{"formula": "GaNiRuMg(1 1 0) surface", "sg": "F-43m, cubic", "case": "10.5 Å slab", "xc": "HISS", "remark": "doubtful: it includes the strain energy of another functional's geometry", "surface energy [J/m2]": 1.89}
{"formula": "Zn12CoMg(1 0 0) surface", "sg": "C2/m, monoclinic", "case": "10.4 Å slab", "xc": "DFT-HSE06", "remark": "doubtful: it includes the strain energy of another functional's geometry", "surface energy [J/m2]": 1.13}
{"formula": "Co3Ni", "sg": "I4/mmm", "case": "(100) surface, 5.2 Å film", "xc": "EAM (force field)", "surface energy [J/m2]": 2.04}
{"formula": "Zn4Zr5Mg(1 0 1) surface", "sg": "P4/mmm, tetragonal", "case": "13.0 Å slab", "xc": "BEEF-vdW", "remark": "doubtful: it includes the strain energy of another functional's geometry", "surface energy [J/m2]": 1.66}
{"formula": "MgHgSe2", "sg": "Pna21", "case": "(100) surface, 11.1 Å film", "xc": "PET-MAD-S 1.6+D3(BJ) (machine-learned potential)", "surface energy [J/m2]": 0.43}
{"formula": "PdMoTa2(1 1 0) surface", "sg": "P4/mmm, tetragonal", "case": "6.9 Å slab", "xc": "r2SCAN+SOC", "surface energy [J/m2]": 2.40}
{"formula": "MgZr2N", "sg": "R3m", "case": "(11-20) surface, 8.2 Å film", "xc": "PET-MAD-S 1.6 (machine-learned potential)", "surface energy [J/m2]": 1.71}
{"formula": "RuMg2H6(1 1 1) surface", "sg": "Fm-3m, cubic", "case": "15.2 Å slab", "xc": "DFT-r2SCAN", "surface energy [J/m2]": 0.54}